Simulation summary

Calculations on tetragonal Ca₂TiO₄ (I4/mmm, tetragonal) with PBEsol+U yield a volume per atom of 12.5 Å3/atom.
Calculations on rock-salt KF with PBEsol+D3(BJ) yield a calculated energy gap of 6.36 eV. Experiment gives KF (Fm-3m) a band gap of 10.8 eV.
With PET-MAD-S 1.6 (machine-learned potential), we obtain for rhombohedral LuInC₃N₆ (R3c, rhombohedral) a formation energy from the elements of -0.52 eV/atom.
With GGA-PBEsol, we obtain for cubic Ir₂SnPb₃ (Pn3̄m, cubic) a polycrystalline transverse sound velocity of 1.482 km/s and an elastic-constant Debye temperature T_D of 174.3 K.
Calculations on rhombohedral SrIrCuZn (R3m, rhombohedral) (-1.5% axial strain along [11̄00] at fixed cross-section) with r2SCAN meta-GGA yield a minimum optical phonon frequency ω_min at the Γ point (imaginary modes negative) of 64.21 cm^-1.
Calculations on tetragonal AgCa₂GaSe₄ (I4̄2m, tetragonal) with PET-OMat-S+D3(BJ) (machine-learned potential) yield a formation energy from the elements of -1.04 eV/atom.
With GGA-PBEsol, we obtain for Pb2Sn2SeTe3 (R3m) (-1% biaxial strain in the (0001) plane) (remark: without LO-TO splitting) a highest Γ-point phonon frequency of 141 cm^-1.
With PET-MAD-S 1.6 (machine-learned potential), we obtain for As2S5 (Fdd2) (remark: without LO-TO splitting) a highest Γ-point phonon frequency of 487 cm^-1.
With r2SCAN meta-GGA, we obtain for trigonal YHfNbO₆ (P3̄1c, trigonal) a minimum optical phonon frequency ω_min at the Γ point (imaginary modes negative) of 54.60 cm^-1, a ⟨ε_∞⟩ of 4.383, a n_avg (long-wavelength limit, mean over directions) of 2.094 and a birefringence Δn (n_e − n_o) of -0.233.
With r2SCAN-L, we obtain for Y2SbTe (R-3m) a calculated energy gap of 0.00 eV.
With HSE06 hybrid DFT, we obtain for orthorhombic ordered Ba₀.₂₅Sr₀.₇₅S (Cmmm, orthorhombic) (remark: doubtful) an effective mass of electrons of 0.42 m_0.
With DFT-LDA, we obtain for cubic perovskite CsMgCl3 (Pm-3m) an effective mass of electrons of 0.33 m_0.
With PET-OMAD-S (machine-learned potential), we obtain for cubic TiRh₃ (Pm3̄m, cubic) (+3% axial strain along [001] at fixed cross-section) an E_strained − E_unstrained of 13.15 meV atom⁻¹ and a uniaxial tensile stress (negative in compression) of 9.888 GPa.
With r2SCAN meta-GGA, we obtain for Ca2MgPAs (Cmc21) a formation energy from the elements of -1.26 eV/atom.
With AK13, we obtain for tetragonal SrMg₂Hf₂O₇ (I4/mmm, tetragonal) (remark: doubtful) an effective mass of electrons of 0.62 m_0.
Calculations on orthorhombic BaSr₂O₃ (Immm, orthorhombic) with AM05 (remark: doubtful) yield a directionally averaged hole effective mass (harmonic mean) of 0.894 m_0.